Calculated properties

According to r2SCAN, Ni4Fe3V in I4/mmm, no. 139 has a net spin moment of 1.12 μB per atom.
At the r2SCAN shifted to the HSE06 gap level, BaSrGeO4 in P21/m shows a direct absorption onset at α = 1 μm⁻¹ of 5.58 eV, a computed absorption threshold measured from the band-gap energy of 0.09 eV, a direct absorption onset at α = 10 μm⁻¹ of 6.49 eV, a direct contribution to the absorption coefficient at 589 nm of 0.00 per μm and a photovoltaic efficiency limit of a 0.5 μm film from direct optical transitions of 0.0 %.
At the r2SCAN level, Pd2NiRb2S4 in Fmmm, no. 69 shows an energy spacing of the two uppermost valence bands of 0.00 eV.
At the r2SCAN+rVV10 level, C12H21NO in P21, no. 4 shows a bulk-to-shear modulus ratio of 1.70, a P-wave velocity VP of 4.12 km/s, a transverse elastic wave velocity vt of 2.37 km/s, an average elastic wave velocity vm of 2.63 km/s, a θD of 398 K and a minimum lattice contribution to the thermal conductivity of 1.3 W/mK.
According to r2SCAN+rVV10, Ba8P5Se in I-4, no. 82 has a net spin moment of 0.05 μB per atom.
At the r2SCAN level, HfRuP in Pnma shows an unsigned quadrupole coupling constant (QCC) of Ru of 48.3 MHz, a max. NQR freq. (Ru) of 14.5 MHz, a principal EFG component Vzz at the P site of 0.41 ×10²¹ V/m² and a phosphorus electric field gradient (EFG) asymmetry parameter of 0.92.
According to r2SCAN+rVV10 shifted to the HSE06 gap, PaEr3Tl3S8 in R-3m, no. 166 has a n(0) of 2.38, an ion-clamped dielectric constant of 5.68, a refractive index at 589 nm of 2.56, a static electronic birefringence of 0.016, a birefringence (λ = 589 nm) of 0.042 and a direct absorption onset at α = 1 μm⁻¹ of 2.00 eV.
According to r2SCAN, IrRuV2 in P21/m, no. 11 has a D(EF) of 0.59 per eV per atom.
According to r2SCAN, ZrIr7 in Fm-3m has a modulus of rigidity of 204 GPa, a Young's modulus of 508 GPa, a Poisson's ratio (μ) of 0.24, a ρ of 20.1 g/cm³, a bulk modulus B of 330 GPa and an elastic anisotropy index Aᵁ of 0.30.
At the r2SCAN level, GaZnPd2Sr in I-4m2, no. 119 shows a reflectance at a wavelength of 450 nm of 52 %, a reflectance at a wavelength of 550 nm of 65 %, a reflectance at a wavelength of 633 nm of 75 % and a reflectance at a wavelength of 650 nm of 75 %.
At the r2SCAN level, AgCu2Zr2 in P4/mbm, no. 127 shows an average Bader volume of Zr of 14.8 Å³, an average Bader volume of Cu of 17.5 Å³ and an average Bader volume of Ag of 22.1 Å³.
At the HSE06 level, Cs2Ag2CaBr6 in C2/m shows a computed bandgap energy of 3.78 eV.
At the r2SCAN level, PbMg(CO3)2 in R-3 shows a principal EFG component Vzz at the Pb site of -5.77 ×10²¹ V/m², a lead electric field gradient (EFG) asymmetry parameter of 0.00, a principal EFG component Vzz at the Mg site of 0.069 ×10²¹ V/m², a magnesium electric field gradient (EFG) asymmetry parameter of 0.00, an unsigned quadrupole coupling constant (QCC) of Mg of 0.332 MHz and a max. NQR freq. (Mg) of 0.100 MHz.
According to r2SCAN, La2Zn3In5 in Ibam has a formation enthalpy of -0.48 eV per atom.
At the r2SCAN+rVV10 level, Pt3MgO8 in R-3m, no. 166 shows an average Mg Bader charge of 1.77 e, an average Pt Bader charge of 1.75 e and an average O Bader charge of -0.88 e.
At the r2SCAN+rVV10 level, C40H16Br2N8O2 in C2, no. 5 shows a formation enthalpy of 0.13 eV per atom.